| compound | symmetry | theory | magnetic moment per atom [μ_B/atom] |
|---|---|---|---|
| hexagonal ScGaN2 | P63mc | r²SCAN | 0.0 |
| tetragonal BaTi3N4 | P4/nmm | r²SCAN | 0.0 |